Task: estimate the HSE06 hybrid DFT result for triclinic C₁₅H₁₈N₄O₂ [#2].
Answer: computed least direct gap 4.64 eV and computed band gap with spin-orbit coupling 4.61 eV

Task: estimate the r2SCAN+U result for HfTaVO6 [P42nm].
Answer: bulk over shear modulus 2.42, longitudinal sound speed 6.63 km/s, transverse sound speed 3.43 km/s, mean sound speed 3.84 km/s, Debye temperature 504 K and minimum lattice thermal conductivity 1.5 W/(m K)

Task: estimate the HSE06 hybrid DFT result for Na2H2P2O7·6H2O [C2/c].
Answer: computed least direct gap 7.32 eV and computed band gap with spin-orbit coupling 7.32 eV

Task: estimate the r2SCAN meta-GGA result for tetragonal Ba₅Si₂As [#140].
Answer: mean Bader basin volume (Ba) 32.8 Å³, mean Bader basin volume (Si) 39.1 Å³ and mean Bader basin volume (As) 48.7 Å³

Task: estimate the r2SCAN meta-GGA result for rhombohedral HfW₂Fe₉ [#166].
Answer: volume 13.1 Å³ per atom

Task: estimate the r2SCAN+U result for CuCd(AsO4)(OH) [Pnma].
Answer: field gradient Vzz (Cu) -16.4 ×10²¹ V/m², field gradient's asymmetry (Cu) 1, quadrupole coupling size (Cu) 87.1 MHz, highest NQR line (Cu) 50.3 MHz, field gradient Vzz (Cd) -11.6 ×10²¹ V/m² and field gradient's asymmetry (Cd) 0.69

Task: estimate the r2SCAN meta-GGA result for Ag2InF6 [P42/mnm].
Answer: site moments (Ag) 0.33 μB

Task: estimate the HSE06 hybrid DFT result for Li2ClF [P4/nmm].
Answer: computed band gap 7.99 eV

Q: What does r2SCAN meta-GGA give for rhombohedral La₄Co₃ [#166]?
A: The plasma frequency is 2.10 eV, the rms Fermi velocity is 3.67 ×10⁵ m/s, the resistivity times mean free path is 43.6 ×10⁻¹⁶ Ω m², the lowest plasma frequency is 1.88 eV, the highest plasma frequency is 2.20 eV and the resistivity times mean free path along best axis is 40.2 ×10⁻¹⁶ Ω m².

Q: What does r2SCAN meta-GGA give for monoclinic Ca₃Ni₄Si₂ [#12]?
A: The colour CIELAB (L*) is 77, the colour CIELAB (a*) is 3, the colour CIELAB (b*) is 2 and the colour CIELAB (C*) is 4.

Task: estimate the r2SCAN meta-GGA result for monoclinic Cu₂ZrTeSeS [#12].
Answer: band centre from the valence band top (filled shells, Te 5p) -3.65 eV, electrons per atom (filled shells, Se 4p) 4.6, band centre from the valence band top (filled shells, Se 4p) -3.75 eV, electrons per atom (filled shells, S 3p) 4.7 and band centre from the valence band top (filled shells, S 3p) -4.09 eV

Q: What does r2SCAN meta-GGA give for orthorhombic AgCuS (silver copper sulfide) [#62]?
A: The field gradient Vzz (S) is 3.98 ×10²¹ V/m², the field gradient's asymmetry (S) is 0.64, the quadrupole coupling size (S) is 6.68 MHz and the highest NQR line (S) is 3.56 MHz.

Q: What does r2SCAN meta-GGA give for rhombohedral TlLaSeS [#160]?
A: The r2SCAN gap without the coupling is 2.10 eV.

Task: estimate the r2SCAN+U result for monoclinic BiMgFeO₅ [#14].
Answer: energy above hull 92 meV/atom, density 5.73 g/cm³ and formation energy with spin-orbit coupling -1.610 eV/atom

Q: What does HSE06 hybrid DFT give for Rb2Se2O7 [C2/c]?
A: The computed band gap is 5.37 eV.

Q: What does r2SCAN meta-GGA give for monoclinic GdY₃Ni₄ [#6]?
A: The field gradient Vzz (Gd) is -9.30 ×10²¹ V/m², the field gradient's asymmetry (Gd) is 0.54, the quadrupole coupling size (Gd) is 286 MHz and the highest NQR line (Gd) is 150 MHz.

Q: What does r2SCAN meta-GGA give for tetragonal Ca₂IrPt₃Ge₄ [#115]?
A: The permittivity at 633 nm (ε1) is -6.0 and the permittivity at 633 nm (ε2) is 16.

Q: What does r2SCAN+U give for tetragonal CoMnAlO₄ [#91]?
A: The energy above hull is 68 meV/atom and the density is 4.94 g/cm³.

Task: estimate the r2SCAN meta-GGA result for tetragonal V₄WMn₃ [#123].
Answer: largest spin moment within a sphere 2.74 μB

Task: estimate the r2SCAN meta-GGA result for ScNiPtZn [F-43m].
Answer: computed band gap 0.00 eV

Q: What does r2SCAN+U give for KFeB4O6F3 [P21/c]?
A: The net magnetic moment is 0.00 μB per atom.

Task: estimate the HSE06 hybrid DFT result for KHgCrCl6 [P-31c].
Answer: computed band gap 3.93 eV

Task: estimate the r2SCAN shifted to the HSE06 gap result for monoclinic Na₃FeSe₃ [#14].
Answer: refractive index at long wavelengths 2.24, electronic permittivity 5.01, refractive index at 589 nm 2.56, birefringence at long wavelengths 0.071, birefringence at 589 nm 0.124 and onset of direct absorption at 1 per μm 2.38 eV

Q: What does r2SCAN meta-GGA give for hexagonal SmIrIn [#189]?
A: The shear modulus is 37.5 GPa, the Young's modulus is 101 GPa, the Poisson ratio is 0.35, the density is 11.6 g/cm³, the hydrostatic bulk modulus is 115 GPa and the universal anisotropy index is 0.23.

Task: estimate the r2SCAN meta-GGA result for tetragonal Zr₅PdZn₄ [#123].
Answer: electrons per atom (filled shells, Zr 4d) 3.4, band centre from the Fermi level (filled shells, Zr 4d) -1.92 eV, electrons per atom (filled shells, Pd 4d) 9.2, band centre from the Fermi level (filled shells, Pd 4d) -3.84 eV, electrons per atom (filled shells, Zn 3d) 9.9 and band centre from the Fermi level (filled shells, Zn 3d) -7.39 eV

Task: estimate the r2SCAN meta-GGA result for erbium gallium garnet (Er₃Ga₅O₁₂).
Answer: bulk modulus 183 GPa

Q: What does r2SCAN meta-GGA give for Zr2MnOs3 [R-3m]?
A: The formation energy is -0.43 eV per atom.

Task: estimate the r2SCAN+U result for orthorhombic AgBiCuO₄ [#74].
Answer: resistivity times mean free path along worst axis 405 ×10⁻¹⁶ Ω m² and spin polarisation of current 32 %

Task: estimate the r2SCAN+rVV10 result for Y7Te2 [Pnma].
Answer: formation energy -0.67 eV per atom

Task: estimate the r2SCAN+rVV10 result for tetragonal Rb₄Mg₃Br₁₀ [#139].
Answer: distance to the next valence band 0.00 eV

Task: estimate the r2SCAN meta-GGA result for NiIn2 [Fm-3m].
Answer: plasma frequency 7.74 eV, rms Fermi velocity 10.2 ×10⁵ m/s and resistivity times mean free path 8.43 ×10⁻¹⁶ Ω m²

Task: estimate the r2SCAN+rVV10 shifted to the HSE06 gap result for trigonal LiAgPuBr₆ [#163].
Answer: computed onset above band gap 0.11 eV, onset of direct absorption at 10 per μm 1.96 eV, direct absorption at 589 nm 13 per μm and efficiency of an ideal solar cell 0.5 μm thick by direct absorption 27.7 %